HfO₂ with a three-coordinate nitrogen atom neighboring tin and niobium at chemical potential Δμ(O) = −3 eV | VASP (PBEsol, Makov-Payne) (remark: Fermi level 2 eV below the conduction edge) | formation energy 0.00168 eV
4-fold vacancy in ZrO₂ (Δμ(O) = −4 eV) | VASP (HSE06 single points, Freysoldt) (remark: Fermi level 2 eV below the conduction edge) | formation energy 1.93 eV
vacant four-coordinate lattice site next to Al in Y₂O₃ at a chemical potential offset Δμ(O) = −4 eV | VASP (HSE06 single points, Freysoldt) (remark: Fermi level 2 eV below the conduction edge) | formation energy 3.56 eV